Calculations on Pd$_5$Sn (C2, no. 5) (cell parameters taken from Ag$_5$Sn) with DFT-PBEsol yield a density of states within about 0.2 eV of the Fermi level of 0.805 states/eV per atom. With DFT (LDA), we obtain for TaMoN (P4/nmm) a density of states within about 0.2 eV of the Fermi level of 0.248 states/eV per atom. With PBEsol+SOC, we obtain for V3CuN (Pm-3m) (on the lattice of Co3CuN) a density of states within about 0.2 eV of the Fermi level of 0.881 states/eV per atom. With DFT (LDA), we obtain for CaTaN$_2$ (R$\bar{3}$m, no. 166) a density of states within about 0.2 eV of the Fermi level of 0.323 states/eV per atom, a mean Fermi velocity of 5.943 10⁵ m/s, a Drude plasma energy (mean over directions) of 5.452 eV, a Drude plasma energy (in the basal plane) of 5.959 eV, a Drude plasma energy (along c) of 4.263 eV and a resistivity times mean free path, ρλ (mean over directions) of 11.18 10⁻¹⁶ Ω m². With WC, we obtain for TaW$_2$Ru (C2/m, no. 12) a density of states within about 0.2 eV of the Fermi level of 0.749 states/eV per atom and a mean Fermi velocity of 4.792 10⁵ m/s. With DFT-PBEsol, we obtain for PdPtNi$_2$ (P4/mmm, no. 123) a density of states within about 0.2 eV of the Fermi level of 1.588 states/eV per atom, a mean Fermi velocity of 2.735 10⁵ m/s, a spin polarisation near the Fermi level of -57.41 %, a shear modulus (Hill average) of 91.79 GPa, a Young's modulus (Hill average) of 243.0 GPa and an elastic constant C11 of 320.9 GPa. With WC+SOC, we obtain for Ba3CaAu (Pm-3m) a density of states within about 0.2 eV of the Fermi level of 0.851 states/eV per atom. Calculations on VSb$_2$ (I4/mcm, no. 140) (-2% biaxial strain parallel to (110)) with HISS yield a density of states within about 0.2 eV of the Fermi level of 0.356 states/eV per atom, an energy relative to the unstrained cell of 14.39 meV/atom and a mean in-plane stress, positive in tension of -6.247 GPa. Calculations on CuAl7 (P4/mmm) with DFT-r2SCAN (remark: doubtful) yield a density of states within about 0.2 eV of the Fermi level of 0.334 states/eV per atom. Calculations on CaCu$_2$AgZn$_2$ (P$\bar{3}$m1, no. 164) with r2SCAN+rVV10 yield a density of states within about 0.2 eV of the Fermi level of 0.366 states/eV per atom. Calculations on Al$_5$N$_2$P$_2$Sb (R3m, no. 160) (ε_[11$\bar{2}$0] = +1.5%, uniaxial) with r2SCAN+SOC (remark: doubtful) yield a density of states within about 0.2 eV of the Fermi level of 0.161 states/eV per atom. With DFT-PBEsol, we obtain for WCrSi$_2$C$_4$ (P3m1, no. 156) (cell parameters taken from WMoSi$_2$C$_4$) a density of states within about 0.2 eV of the Fermi level of 0.433 states/eV per atom, a spin polarisation near the Fermi level of 8.24 % and a largest spin moment on one atom of 1.108 μB. Calculations on TiNb2Mn3 (P4/mmm) (-0.5% uniaxial strain along [100]) with AM05 yield a density of states within about 0.2 eV of the Fermi level of 0.700 states/eV per atom, a spin polarisation near the Fermi level of -18.65 % and a largest spin moment on one atom of 0.238 μB. Calculations on Co2AlGe2 (P-3m1) (-1% biaxial strain in the (0001) plane) with DFT (LDA) yield a density of states within about 0.2 eV of the Fermi level of 0.355 states/eV per atom, an energy relative to the unstrained cell of 2.336 meV/atom and a mean in-plane stress, positive in tension of -2.785 GPa. With OFR2, we obtain for AuInSn$_2$ (P4mm, no. 99) a density of states within about 0.2 eV of the Fermi level of 0.446 states/eV per atom and a mean Fermi velocity of 8.994 10⁵ m/s. Calculations on infinite-layer SrCuO2 (P4/mmm) (+2.25% uniaxial strain along [100]) with DFT (LDA) yield a density of states within about 0.2 eV of the Fermi level of 0.186 states/eV per atom and a mean Fermi velocity of 6.543 10⁵ m/s. With DFT-PBEsol, we obtain for LaAu3Ge (Cm) a density of states within about 0.2 eV of the Fermi level of 0.436 states/eV per atom, a Drude plasma energy (mean over directions) of 4.039 eV and a resistivity times mean free path, ρλ (mean over directions) of 18.68 10⁻¹⁶ Ω m². Calculations on V$_8$Rh (I4/mmm, no. 139) ([001] axis strained by +2.4%, remaining dimensions unchanged) with DFT-HSE06 yield a density of states within about 0.2 eV of the Fermi level of 0.788 states/eV per atom, an energy relative to the unstrained cell of 7.827 meV/atom and a uniaxial stress, positive in tension of 8.038 GPa. Calculations on PdRh$_2$ (I4/mmm, no. 139) with MS2 yield a density of states within about 0.2 eV of the Fermi level of 1.581 states/eV per atom and a mean Fermi velocity of 3.596 10⁵ m/s. With r2SCAN+rVV10, we obtain for Cu$_2$GeS$_3$ (Imm2, no. 44) (ε_[001] = -1.2%, uniaxial) a density of states within about 0.2 eV of the Fermi level of 0.065 states/eV per atom, an energy relative to the unstrained cell of 0.457 meV/atom and a uniaxial stress, positive in tension of -0.668 GPa. With SCAN, we obtain for In$_3$SbTe$_2$ (P$\bar{3}$m1, no. 164) a density of states within about 0.2 eV of the Fermi level of 0.285 states/eV per atom. Calculations on Ti$_2$TaNbGe$_2$ (P$\bar{4}$m2, no. 115) with HISS+SOC yield a density of states within about 0.2 eV of the Fermi level of 0.429 states/eV per atom. With DFT-PBEsol, we obtain for Ti$_4$TaRh$_3$ (P4/mmm, no. 123) (cell parameters taken from Ti$_4$TaCu$_3$) a density of states within about 0.2 eV of the Fermi level of 1.105 states/eV per atom. With r2SCAN+SOC, we obtain for NaAuZn$_2$Sn (I4mm, no. 107) (cell parameters taken from SrAuZn$_2$Sn) a density of states within about 0.2 eV of the Fermi level of 0.369 states/eV per atom. Calculations on HfAu$_4$ (I4/m, no. 87) (ε_[001] = +1%, uniaxial) with DFT-PBEsol yield a density of states within about 0.2 eV of the Fermi level of 0.298 states/eV per atom, an energy relative to the unstrained cell of 0.290 meV/atom and a uniaxial stress, positive in tension of 0.612 GPa. With DFT-HSE06, we obtain for Mn$_2$RhB$_2$ (Cmmm, no. 65) (shear strain of +1.5% between the [010] and [001] directions) a density of states within about 0.2 eV of the Fermi level of 0.219 states/eV per atom, a spin polarisation near the Fermi level of 36.56 %, a largest spin moment on one atom of 3.775 μB, an energy relative to the unstrained cell of 1.016 meV/atom and a shear stress of 2.027 GPa. Calculations on IrAlCu$_2$ (P4mm, no. 99) with vdW-DF3-opt1 yield a density of states within about 0.2 eV of the Fermi level of 0.295 states/eV per atom and a mean Fermi velocity of 6.293 10⁵ m/s. With rVV10, we obtain for Si$_3$C$_2$Ge (I$\bar{4}$m2, no. 119) a density of states within about 0.2 eV of the Fermi level of 0.195 states/eV per atom. Calculations on Ga$_2$Al$_2$N$_3$P (P3m1, no. 156) (+0.8% biaxial strain parallel to (0001)) with DFT-r2SCAN yield a density of states within about 0.2 eV of the Fermi level of 0.035 states/eV per atom, an energy relative to the unstrained cell of 1.626 meV/atom and a mean in-plane stress, positive in tension of 2.592 GPa. Calculations on MgAgZn (Imma, no. 74) with DFT-PBEsol yield a density of states within about 0.2 eV of the Fermi level of 0.259 states/eV per atom, a Drude plasma energy (mean over directions) of 6.460 eV and a resistivity times mean free path, ρλ (mean over directions) of 12.90 10⁻¹⁶ Ω m². Calculations on V5RuGe2 (P-4m2) with DFT-HSE06 yield a density of states within about 0.2 eV of the Fermi level of 0.380 states/eV per atom. With DFT (LDA), we obtain for PtSn2 (Pnnm) a density of states within about 0.2 eV of the Fermi level of 0.464 states/eV per atom.